Hg2SiTe4 in I-4
functional: r2SCAN+rVV10
ρ<sub>calc</sub>: 6.95 g/cm^3
energy above the convex hull of competing phases: -20 meV/atom
atomization energy per atom: 2.48 eV per atom

Si<sub>2</sub>Cl<sub>3</sub>F in Cm
functional: r2SCAN+rVV10
ρ<sub>calc</sub>: 2.04 g/cm^3
energy above the convex hull of competing phases: 122 meV/atom
atomization energy per atom: 3.93 eV per atom

Ga<sub>3</sub>SbO<sub>7</sub> in R-3c
functional: r2SCAN
ρ<sub>calc</sub>: 6.01 g/cm^3
energy above the convex hull of competing phases: 134 meV/atom
atomization energy per atom: 4.61 eV per atom

ZrTi3H4 in Fmmm
functional: r2SCAN
ρ<sub>calc</sub>: 4.63 g/cm^3
atomization energy per atom: 4.05 eV per atom
D(E<sub>F</sub>): 0.406 per eV per atom

CaHf<sub>2</sub>S<sub>4</sub> in C2/m
functional: r2SCAN
ρ<sub>calc</sub>: 5.82 g/cm^3
atomization energy per atom: 5.73 eV per atom
D(E<sub>F</sub>): 0.362 per eV per atom

ThPd<sub>2</sub>B<sub>2</sub>C in I4/mmm
functional: r2SCAN
ρ<sub>calc</sub>: 10.04 g/cm^3
atomization energy per atom: 6.24 eV per atom
D(E<sub>F</sub>): 0.569 per eV per atom

CoRuAl<sub>2</sub> in Fm-3m
functional: PBE
ρ<sub>calc</sub>: 7.03 g/cm^3
energy above the convex hull of competing phases: -13 meV/atom
atomization energy per atom: 5.29 eV per atom
D(E<sub>F</sub>): 0.51 per eV per atom

BaMn<sub>2</sub>Sb<sub>2</sub> in I4/mmm
functional: r2SCAN
ρ<sub>calc</sub>: 5.79 g/cm^3
energy above the convex hull of competing phases: -98 meV/atom
atomization energy per atom: 3.47 eV per atom

As2Te2Se in R-3m
functional: r2SCAN+D4
ρ<sub>calc</sub>: 5.99 g/cm^3
energy above the convex hull of competing phases: 5 meV/atom

Os<sub>2</sub>MoAl in Fm-3m
functional: r2SCAN
ρ<sub>calc</sub>: 14.62 g/cm^3
energy above the convex hull of competing phases: 92 meV/atom
atomization energy per atom: 6.55 eV per atom
D(E<sub>F</sub>): 0.46 per eV per atom

CuRh2Co2B2 in Cmmm
functional: r2SCAN
ρ<sub>calc</sub>: 9.55 g/cm^3
energy above the convex hull of competing phases: 160 meV/atom
atomization energy per atom: 5.32 eV per atom
D(E<sub>F</sub>): 0.76 per eV per atom

Tc3Al2Si4 in C2
functional: r2SCAN
ρ<sub>calc</sub>: 6.44 g/cm^3
atomization energy per atom: 5.49 eV per atom
D(E<sub>F</sub>): 0.252 per eV per atom

Lu<sub>6</sub>YOs<sub>3</sub> in P6<sub>3</sub>mc
functional: r2SCAN
ρ<sub>calc</sub>: 11.95 g/cm^3
energy above the convex hull of competing phases: 69 meV/atom
atomization energy per atom: 5.70 eV per atom
D(E<sub>F</sub>): 0.80 per eV per atom

CsGaO2 in Pbca
functional: r2SCAN
ρ<sub>calc</sub>: 5.48 g/cm^3
energy above the convex hull of competing phases: 12 meV/atom
atomization energy per atom: 4.28 eV per atom

ScZr<sub>3</sub>Ni<sub>2</sub> in Fmm2
functional: r2SCAN
ρ<sub>calc</sub>: 6.60 g/cm^3
energy above the convex hull of competing phases: 59 meV/atom
atomization energy per atom: 5.34 eV per atom
D(E<sub>F</sub>): 1.12 per eV per atom

Li<sub>2</sub>GeO<sub>3</sub> in Pna2<sub>1</sub>
functional: r2SCAN
ρ<sub>calc</sub>: 3.54 g/cm^3
energy above the convex hull of competing phases: 18 meV/atom
atomization energy per atom: 4.71 eV per atom
experiment: Li2GeO3 (orthorhombic, Cmc21): density = 3.53 g/cm³